Simulation summary

When Al3B4GaTa4 (Cm) is calculated with MACE-MPA-0 (machine-learned potential), the polycrystalline transverse sound velocity is 3.325 km/s and the Debye temperature from elastic wave velocities is 473.7 K. When B33 ZrNi (Cmcm) is calculated with PBEsol, the polycrystalline transverse sound velocity is 2.142 km/s and the Debye temperature from elastic wave velocities is 285.2 K. Experiment gives it a Debye temperature of 270 K (CrB type). When BeHg2Te3 (Cmc21) is calculated with PBEsol, the polycrystalline transverse sound velocity is 1.635 km/s and the Debye temperature from elastic wave velocities is 176.3 K. When La8SSe11 (Pm) is calculated with MACE-MPA-0+D3(BJ) (machine-learned potential), the polycrystalline transverse sound velocity is 2.270 km/s and the Debye temperature from elastic wave velocities is 251.1 K. When Sr3Ca5N4F4 (Cm) is calculated with PET-MAD-S 1.6 (machine-learned potential), the polycrystalline transverse sound velocity is 3.384 km/s and the Debye temperature from elastic wave velocities is 435.2 K. When Sr2IrPtGe6 (Amm2) is calculated with PET-MAD-S 1.6 (machine-learned potential), the polycrystalline transverse sound velocity is 2.060 km/s and the Debye temperature from elastic wave velocities is 251.0 K. We ran PBEsol on SrVNiAs2 (I-4m2) and found that its polycrystalline transverse sound velocity is 2.398 km/s and its Debye temperature from elastic wave velocities is 299.3 K. We ran PBEsol on Al4PAs2Sb (I-42m) and found that its polycrystalline transverse sound velocity is 3.233 km/s and its Debye temperature from elastic wave velocities is 373.1 K.